First-principles data

HSE06 + Boltzmann transport with a constant mean free path gives BaPd2As2 (space group P4/mmm) (r2SCAN structure) (remark: the same calculation in r2SCAN missed its lab check) an ordinary low-field Hall coefficient R$_{H}$ for B ∥ a at 295 K (negative for electrons) of 3.11 ×10⁻¹⁰ m³/C, a low-field ordinary Hall coefficient R$_{H}$ at 295 K for B ∥ c of -0.382 ×10⁻¹⁰ m³/C and an orientationally averaged weak-field ordinary Hall coefficient at 295 K of 1.95 ×10⁻¹⁰ m³/C.

r2SCAN + SOC + Boltzmann transport with a constant mean free path gives ZrPtAl (space group P-62c) (r2SCAN structure) (remark: the same calculation in r2SCAN missed its lab check; so anisotropic that a polycrystal's value can lie far from the mean) an ordinary low-field Hall coefficient R$_{H}$ for B ∥ a at 295 K (negative for electrons) of 1.99 ×10⁻¹⁰ m³/C, a low-field ordinary Hall coefficient R$_{H}$ at 295 K for B ∥ c of 17.5 ×10⁻¹⁰ m³/C and an orientationally averaged weak-field ordinary Hall coefficient at 295 K of 7.18 ×10⁻¹⁰ m³/C.

PBEsol + Boltzmann transport with a constant mean free path gives CsTe2O6 (space group Fd-3m) (r2SCAN structure) (remark: the same calculation in r2SCAN missed its lab check; the mean Hall coefficient's sign depends on the scattering that is assumed) an ordinary Hall coefficient for ω$_{cτ}$ ≪ 1 at 295 K (R$_{H}$ < 0 for electrons) of 42.7 ×10⁻¹⁰ m³/C.

HSE06 + Boltzmann transport with a constant relaxation time predicts that WNiP (space group P-62m) (r2SCAN structure) (remark: the same calculation in r2SCAN missed its lab check on Hall coefficients for a constant mean free path) has an ordinary low-field Hall coefficient R$_{H}$ for B ∥ a at 295 K (negative for electrons) of -9.39 ×10⁻¹⁰ m³/C, a low-field ordinary Hall coefficient R$_{H}$ at 295 K for B ∥ c of -9.85 ×10⁻¹⁰ m³/C and an orientationally averaged weak-field ordinary Hall coefficient at 295 K of -9.54 ×10⁻¹⁰ m³/C.

r2SCAN + Boltzmann transport with a constant relaxation time gives 9R Li (space group R$\bar{3}$m, no. 166) (r2SCAN structure) (remark: this method missed its lab check on Hall coefficients for a constant mean free path) an ordinary low-field Hall coefficient R$_{H}$ for B ∥ a at 295 K (negative for electrons) of -1.33 ×10⁻¹⁰ m³/C, a low-field ordinary Hall coefficient R$_{H}$ at 295 K for B ∥ c of -1.19 ×10⁻¹⁰ m³/C and an orientationally averaged weak-field ordinary Hall coefficient at 295 K of -1.28 ×10⁻¹⁰ m³/C.

r2SCAN + Boltzmann transport with a constant relaxation time predicts that ε-Ni$_{3}$N (r2SCAN structure) (remark: this method missed its lab check on Hall coefficients for a constant mean free path; so anisotropic that a polycrystal's value can lie far from the mean) has an ordinary low-field Hall coefficient R$_{H}$ for B ∥ a at 295 K (negative for electrons) of 0.627 ×10⁻¹⁰ m³/C, a low-field ordinary Hall coefficient R$_{H}$ at 295 K for B ∥ c of 5.48 ×10⁻¹⁰ m³/C and an orientationally averaged weak-field ordinary Hall coefficient at 295 K of 2.25 ×10⁻¹⁰ m³/C.

LAK + Boltzmann transport with a constant relaxation time gives ScZn12 (space group I4/mmm) (r2SCAN structure) (remark: the same calculation in r2SCAN missed its lab check on Hall coefficients for a constant mean free path; the mean Hall coefficient's sign depends on the scattering that is assumed) an ordinary low-field Hall coefficient R$_{H}$ for B ∥ a at 295 K (negative for electrons) of -2.80 ×10⁻¹⁰ m³/C, a low-field ordinary Hall coefficient R$_{H}$ at 295 K for B ∥ c of 1.08 ×10⁻¹⁰ m³/C and an orientationally averaged weak-field ordinary Hall coefficient at 295 K of -1.51 ×10⁻¹⁰ m³/C.

PBEsol + Boltzmann transport with a constant mean free path gives NbVP (space group Pnma) (r2SCAN structure, axes b < a < c) (remark: the same calculation in r2SCAN missed its lab check) an ordinary low-field Hall coefficient R$_{H}$ for B ∥ a at 295 K (negative for electrons) of -2.87 ×10⁻¹⁰ m³/C, a weak-field ordinary Hall coefficient at 295 K with the magnetic field along the b axis of -1.10 ×10⁻¹⁰ m³/C, a low-field ordinary Hall coefficient R$_{H}$ at 295 K for B ∥ c of -1.36 ×10⁻¹⁰ m³/C and an orientationally averaged weak-field ordinary Hall coefficient at 295 K of -1.78 ×10⁻¹⁰ m³/C.

HSE06 + Boltzmann transport with a constant mean free path gives Rh$_{3}$La (space group P6$_{3}$/mmc, no. 194) (r2SCAN structure) (remark: the same calculation in r2SCAN missed its lab check) an ordinary low-field Hall coefficient R$_{H}$ for B ∥ a at 295 K (negative for electrons) of -1.85 ×10⁻¹⁰ m³/C, a low-field ordinary Hall coefficient R$_{H}$ at 295 K for B ∥ c of 2.92 ×10⁻¹⁰ m³/C and an orientationally averaged weak-field ordinary Hall coefficient at 295 K of -0.262 ×10⁻¹⁰ m³/C.

r2SCAN + SOC + Boltzmann transport with a constant mean free path predicts that Bi$_{2}$Ni (space group C2/m, no. 12) (r2SCAN structure, axes b < c < a) (remark: the same calculation in r2SCAN missed its lab check; the mean Hall coefficient's sign depends on the scattering that is assumed) has an orientationally averaged weak-field ordinary Hall coefficient at 295 K of -3.89 ×10⁻¹⁰ m³/C.

PBEsol + Boltzmann transport with a constant mean free path predicts that Cu$_{4}$SrAs$_{2}$ (space group R$\bar{3}$m, no. 166) (r2SCAN structure) (remark: the same calculation in r2SCAN missed its lab check) has an ordinary low-field Hall coefficient R$_{H}$ for B ∥ a at 295 K (negative for electrons) of -6.18 ×10⁻¹⁰ m³/C, a low-field ordinary Hall coefficient R$_{H}$ at 295 K for B ∥ c of 8.44 ×10⁻¹⁰ m³/C and an orientationally averaged weak-field ordinary Hall coefficient at 295 K of -1.30 ×10⁻¹⁰ m³/C.

r2SCAN + Boltzmann transport with a constant mean free path gives PtScP (space group Pnma, no. 62) (r2SCAN structure, axes b < a < c) (remark: this method missed its lab check; its Fermi surface is small, so slight doping could change this greatly; the bands' parts of the mean Hall coefficient nearly cancel, so unequal scattering could change even its sign) an ordinary low-field Hall coefficient R$_{H}$ for B ∥ a at 295 K (negative for electrons) of 51.2 ×10⁻¹⁰ m³/C, a weak-field ordinary Hall coefficient at 295 K with the magnetic field along the b axis of 28.3 ×10⁻¹⁰ m³/C, a low-field ordinary Hall coefficient R$_{H}$ at 295 K for B ∥ c of -29.3 ×10⁻¹⁰ m³/C and an orientationally averaged weak-field ordinary Hall coefficient at 295 K of 16.7 ×10⁻¹⁰ m³/C.

r2SCAN + SOC + Boltzmann transport with a constant mean free path predicts that SnPd$_{5}$Si (space group P4/mmm, no. 123) (r2SCAN structure) (remark: the same calculation in r2SCAN missed its lab check) has an ordinary low-field Hall coefficient R$_{H}$ for B ∥ a at 295 K (negative for electrons) of 4.04 ×10⁻¹⁰ m³/C, a low-field ordinary Hall coefficient R$_{H}$ at 295 K for B ∥ c of 3.88 ×10⁻¹⁰ m³/C and an orientationally averaged weak-field ordinary Hall coefficient at 295 K of 3.98 ×10⁻¹⁰ m³/C.

r2SCAN + Boltzmann transport with a constant relaxation time gives In$_{9}$Pt$_{13}$ (space group C2/m, no. 12) (r2SCAN structure, axes b < c < a) (remark: this method missed its lab check on Hall coefficients for a constant mean free path; the mean Hall coefficient's sign depends on the scattering that is assumed) an orientationally averaged weak-field ordinary Hall coefficient at 295 K of 0.589 ×10⁻¹⁰ m³/C.

HSE06 + Boltzmann transport with a constant relaxation time gives Lu2Ni2Al (space group Immm) (r2SCAN structure, axes a < b < c) (remark: the same calculation in r2SCAN missed its lab check on Hall coefficients for a constant mean free path; so anisotropic that a polycrystal's value can lie far from the mean) an ordinary low-field Hall coefficient R$_{H}$ for B ∥ a at 295 K (negative for electrons) of -5.08 ×10⁻¹⁰ m³/C, a weak-field ordinary Hall coefficient at 295 K with the magnetic field along the b axis of 2.47 ×10⁻¹⁰ m³/C, a low-field ordinary Hall coefficient R$_{H}$ at 295 K for B ∥ c of 1.85 ×10⁻¹⁰ m³/C and an orientationally averaged weak-field ordinary Hall coefficient at 295 K of -0.253 ×10⁻¹⁰ m³/C.

HSE06 + Boltzmann transport with a constant relaxation time gives Ag$_{3}$BO$_{3}$ (space group R32, no. 155) (r2SCAN structure) (remark: the same calculation in r2SCAN missed its lab check on Hall coefficients for a constant mean free path; its Fermi surface is small, so slight doping could change this greatly; the lattice has imaginary phonons at 295 K in one or more functionals; a component's sign depends on the scattering that is assumed) an ordinary low-field Hall coefficient R$_{H}$ for B ∥ a at 295 K (negative for electrons) of -2450 ×10⁻¹⁰ m³/C, a low-field ordinary Hall coefficient R$_{H}$ at 295 K for B ∥ c of -2910 ×10⁻¹⁰ m³/C and an orientationally averaged weak-field ordinary Hall coefficient at 295 K of -2600 ×10⁻¹⁰ m³/C.